First-principles data

We ran r²SCAN+rVV10 on Y-substituted wurtzite GaN (8.33% cation-site substitution) ((0001) film, -2% epitaxial strain, one Ga44Y4N48 SQS supercell) (remark: not checked against measurements) and found that its c-axis longitudinal speed of sound under open-circuit conditions is 7.80 km/s. We ran PBEsol on Sc-substituted wurtzite GaN (16.7% cation-site substitution) (no applied stress, one SQS realization with cell contents Ga40Sc8N48) (remark: not checked against measurements) and found that its c-axis longitudinal speed of sound under open-circuit conditions is 7.40 km/s. When wurtzite GaN with 12.5% Be on the cation sublattice compensated by V_N on 4.17% of N sites (no applied stress, one SQS realization with cell contents Ga42Be6N46) is calculated with r2SCAN (remark: not checked against measurements), the c-axis longitudinal speed of sound under open-circuit conditions is 8.10 km/s. We ran r2SCAN on wurtzite ZnO with In on 12.5% of the cation sites and compensating vacancies on 6.25% of the cation sites (stress-free, one quasi-random Zn39In6O48 cell) (remark: not checked against measurements) and found that its c-axis longitudinal speed of sound under open-circuit conditions is 5.51 km/s. When wurtzite AlN with Ga on 16.7% of the cation sites and Y on 16.7% of the cation sites (stress-free, one quasi-random Al32Ga8Y8N48 cell) is calculated with PBEsol, the c-axis longitudinal speed of sound under open-circuit conditions is 8.47 km/s. When (Mg, Ti)-codoped w-AlN with Mg on 12.5% and Ti on 12.5% of cation sites (no applied stress, one SQS realization with cell contents Al36Mg6Ti6N48) is calculated with r2SCAN, the c-axis longitudinal speed of sound under open-circuit conditions is 9.71 km/s. We ran r²SCAN+rVV10 on wurtzite GaN with Zn on 6.25% of the cation sites and W on 2.08% of the cation sites (stress-free, one quasi-random Ga44Zn3WN48 cell) (remark: not checked against measurements) and found that its c-axis longitudinal speed of sound under open-circuit conditions is 7.80 km/s. We ran HSE06 on Dy-substituted wurtzite AlN (25% cation-site substitution) (no applied stress, one SQS realization with cell contents Al36Dy12N48) and found that its c-axis longitudinal speed of sound under open-circuit conditions is 7.56 km/s. When La-substituted wurtzite Al0.75Sc0.25N (16.7% cation-site substitution) ((0001) film, -3% epitaxial strain, one Al28Sc12La8N48 SQS supercell) is calculated with r2SCAN (remark: not checked against measurements), the c-axis longitudinal speed of sound under open-circuit conditions is 7.95 km/s. When In-substituted wurtzite GaN (8.33% cation-site substitution) ((0001) film, +3% epitaxial strain, one Ga44In4N48 SQS supercell) is calculated with LDA (remark: not checked against measurements), the c-axis longitudinal speed of sound under open-circuit conditions is 7.47 km/s. When (Mg, Ta)-codoped w-GaN with Mg on 25% and Ta on 12.5% of cation sites (no applied stress, one SQS realization with cell contents Ga30Mg12Ta6N48) is calculated with r2SCAN (remark: not checked against measurements), the c-axis longitudinal speed of sound under open-circuit conditions is 6.79 km/s. When (Ca, Ti)-codoped w-GaN with Ca on 8.33% and Ti on 8.33% of cation sites ((0001) film, +2% epitaxial strain, one Ga40Ca4Ti4N48 SQS supercell) is calculated with LDA (remark: not checked against measurements), the c-axis longitudinal speed of sound under open-circuit conditions is 7.25 km/s. We ran r²SCAN+rVV10 on Lu-substituted wurtzite GaN (33.3% cation-site substitution) ((0001) film, -3% epitaxial strain, one Ga32Lu16N48 SQS supercell) (remark: not checked against measurements) and found that its c-axis longitudinal speed of sound under open-circuit conditions is 6.08 km/s. We ran HSE06 on wurtzite AlN with B on 4.17% of the cation sites (stress-free, one quasi-random Al46B2N48 cell) and found that its c-axis longitudinal speed of sound under open-circuit conditions is 11.25 km/s. We ran LDA on wurtzite ZnO with In on 4.17% of the cation sites and compensating vacancies on 2.08% of the cation sites (stress-free, one quasi-random Zn45In2O48 cell) (remark: not checked against measurements; the gap is narrow, which makes responses unsure) and found that its c-axis longitudinal speed of sound under open-circuit conditions is 5.98 km/s. When wurtzite AlN:Si with 6.25% cation-site substitution and 2.08% of cation sites vacant for charge compensation (no applied stress, one SQS realization with cell contents Al44Si3N48) is calculated with HSE06, the c-axis longitudinal speed of sound under open-circuit conditions is 11.05 km/s. We ran r2SCAN on wurtzite Al0.67Sc0.33N with B on 16.7% of the cation sites ((0001) film at -3% biaxial strain, one quasi-random Al24Sc16B8N48 cell) (remark: not checked against measurements) and found that its c-axis longitudinal speed of sound under open-circuit conditions is 8.82 km/s. When Ca/O co-substituted wurtzite Al0.67Sc0.33N (4.17% of cation sites Ca, 4.17% of anion sites O) (no applied stress, one SQS realization with cell contents Al30Sc16Ca2N46O2) is calculated with r²SCAN+rVV10, the c-axis longitudinal speed of sound under open-circuit conditions is 8.58 km/s. We ran r2SCAN on wurtzite Al0.75Sc0.25N with Mg on 4.17% of the cation sites and Hf on 4.17% of the cation sites (stress-free, one quasi-random Al32Sc12Hf2Mg2N48 cell) and found that its c-axis longitudinal speed of sound under open-circuit conditions is 8.60 km/s. We ran r2SCAN on hexagonal wurtzite BeO (fully relaxed cell) (remark: not checked against measurements) and found that its c-axis longitudinal speed of sound under open-circuit conditions is 12.87 km/s. When Lu-substituted wurtzite AlN (33.3% cation-site substitution) ((0001) film, -1% epitaxial strain, one Al32Lu16N48 SQS supercell) is calculated with r²SCAN+rVV10 (remark: not checked against measurements), the c-axis longitudinal speed of sound under open-circuit conditions is 6.73 km/s. We ran HSE06 on wurtzite Zn0.67Mg0.33O:Al with 4.17% cation-site substitution and 2.08% of cation sites vacant for charge compensation (no applied stress, one SQS realization with cell contents Zn29Mg16Al2O48) (remark: not checked against measurements) and found that its c-axis longitudinal speed of sound under open-circuit conditions is 6.78 km/s. We ran LDA on In-substituted wurtzite AlN (16.7% cation-site substitution) ((0001) film, +2% epitaxial strain, one Al40In8N48 SQS supercell) (remark: not checked against measurements) and found that its c-axis longitudinal speed of sound under open-circuit conditions is 9.06 km/s. We ran PBEsol on (Mg, Zr)-codoped w-AlN with Mg on 16.7% and Zr on 16.7% of cation sites ((0001) film, +3% epitaxial strain, one Al32Mg8Zr8N48 SQS supercell) (remark: not checked against measurements) and found that its c-axis longitudinal speed of sound under open-circuit conditions is 7.88 km/s. We ran PBEsol on (Mg, Si)-codoped w-GaN with Mg on 16.7% and Si on 16.7% of cation sites ((0001) film, -2% epitaxial strain, one Ga32Mg8Si8N48 SQS supercell) (remark: not checked against measurements) and found that its c-axis longitudinal speed of sound under open-circuit conditions is 8.52 km/s. When wurtzite GaN:Ge with 18.8% cation-site substitution and 6.25% of cation sites vacant for charge compensation (no applied stress, one SQS realization with cell contents Ga36Ge9N48) is calculated with LDA (remark: not checked against measurements), the c-axis longitudinal speed of sound under open-circuit conditions is 7.76 km/s. We ran r2SCAN on La-substituted wurtzite GaN (8.33% cation-site substitution) (no applied stress, one SQS realization with cell contents Ga44La4N48) (remark: not checked against measurements) and found that its c-axis longitudinal speed of sound under open-circuit conditions is 7.42 km/s. When (Li, Sc)-codoped w-ZnO with Li on 8.33% and Sc on 8.33% of cation sites (no applied stress, one SQS realization with cell contents Zn40Li4Sc4O48) is calculated with PBEsol (remark: not checked against measurements), the c-axis longitudinal speed of sound under open-circuit conditions is 5.67 km/s. When (Mg, Zr)-codoped w-Al0.75Sc0.25N with Mg on 2.08% and Zr on 2.08% of cation sites (no applied stress, one SQS realization with cell contents Al34Sc12ZrMgN48) is calculated with PBEsol, the c-axis longitudinal speed of sound under open-circuit conditions is 8.82 km/s. When hexagonal wurtzite AlN containing lanthanum on 8.33% of cation sites, arranged as whole columns along [0001] (Al44La4N48 supercell, cell shape and volume relaxed to zero stress) is calculated with HSE06, the c-axis longitudinal speed of sound under open-circuit conditions is 10.30 km/s. When wurtzite GaN with La on 8.33% of the cation sites ((0001) film at 0% biaxial strain, one quasi-random Ga44La4N48 cell) is calculated with PBEsol (remark: not checked against measurements), the c-axis longitudinal speed of sound under open-circuit conditions is 7.24 km/s. When (Be, Sn)-codoped w-GaN with Be on 16.7% and Sn on 16.7% of cation sites (no applied stress, one SQS realization with cell contents Ga32Be8Sn8N48) is calculated with HSE06 (remark: not checked against measurements), the c-axis longitudinal speed of sound under open-circuit conditions is 7.78 km/s.